We ran harmonic transition-state theory on optB88-vdW//rev-vdW-DF2 on the elementary step SiH2N(C(CH3)(NCH3))(CH3)* → SiH2* + Me-amd* on the (111) surface of iridium (Me-amd: N,N'-dimethylacetamidinate) (remark: the same calculation in rev-vdW-DF2 missed its lab check on barriers) and found that its log10 of the rate constant of the forward reaction in s⁻¹ at 200 °C is 3.6, its log10 of the rate constant of the forward reaction in s⁻¹ at 300 °C is 5.3, its log10 of the rate constant of the forward reaction in s⁻¹ at 400 °C is 6.6 and its log10 of the reverse rate coefficient in s⁻¹ per surface site at 300 °C, for unit coverages of the reacting species is 1.2.
We ran HSE06 ΔSCF on r²SCAN+rVV10 geometries on a C atom (bonded to 3 C) of intact adsorbed benzaldehyde on dehydrated amorphous SiO2 with strained, exposed Si sites and 1.4 free OH/nm² (adsorbate coverage of 0.69 per nm²) (remark: not checked against measurements; one small patch, and a learned potential made the glass; the surface is metastable, as it has a lower form; at best metastable, as a reacted form is lower) and found that its core-level C 1s binding-energy shift (relative to C bonded to 3 C in gaseous benzaldehyde) is 0.85 eV.